Computed values

Q: What does rVV10 give for monoclinic W3S4Te2 in Cm, #8?
A: The volume is 21.2 Å³/atom.

Q: What does PET-OMAD-S (machine-learned potential) give for orthorhombic In5Rh2Ba in Immm, #71?
A: The volume is 23.5 Å³/atom.

Q: What does DFT-PBEsol give for rhombohedral Fe3Ti2Sb2 in R3m, #160?
A: The volume is 14.5 Å³/atom.

Q: What does r2SCAN+SOC give for trigonal dihafnium nitride (Hf2N) in P-3m1, #164?
A: The volume is 15.5 Å³/atom.

Q: What does DFT (r2SCAN) give for orthorhombic Zr4C3O in Cmmm, #65?
A: The volume is 12.8 Å³/atom.

Task: estimate the rVV10 result for MoReS3Te in Pm.
Answer: volume 20.4 Å³/atom

Task: estimate the DFT-PBEsol result for monoclinic PtPd5Y2Si in Cm, #8.
Answer: volume 17.1 Å³/atom

Task: estimate the DFT (r2SCAN) result for monoclinic Au2CoY8 in C2/m, #12.
Answer: volume 26.4 Å³/atom

Task: estimate the MACE-MPA-0+D3(BJ) (machine-learned potential) result for orthorhombic Ag2RbCl3 in Immm, #71.
Answer: volume 26.4 Å³/atom

Task: estimate the SevenNet-l3i5 (machine-learned potential) result for TiV3O6 in R3.
Answer: volume 10.7 Å³/atom

Q: What does EAM (force field) give for NiPt in P2/m?
A: The volume is 12.6 Å³/atom.

Q: What does DFT (r2SCAN) give for rhombohedral Ni2Co2Fe in R3m, #160?
A: The volume is 10.9 Å³/atom.

Task: estimate the DFT-PBEsol result for Hf5TaC6 in C2/m.
Answer: volume 12.0 Å³/atom

Task: estimate the DFT-PBEsol result for tetragonal FeLaSi in P4/nmm, #129.
Answer: volume 19.2 Å³/atom

Q: What does DFT (r2SCAN) give for tetragonal In4IrCu in P4/mmm, #123?
A: The volume is 21.1 Å³/atom.

Q: What does DFT (r2SCAN) give for Zn2InSiAs4 in Fmm2?
A: The volume is 23.2 Å³/atom.